Computed values

- V8Cr2Ir (C2/m): r2SCAN shear modulus 69.6 GPa, Young's modulus 190 GPa, Poisson ratio 0.36, density 8.26 g/cm³, hydrostatic bulk modulus 231 GPa, universal anisotropy index 1.1
- monoclinic Cs2NdTmSe4 (P2/m): r2SCAN+rVV10 shifted to the HSE06 gap refractive index at 589 nm (perpendicular to the ab plane) 2.37, refractive index at 589 nm (along b) 2.48, refractive index at 589 nm (along a) 2.49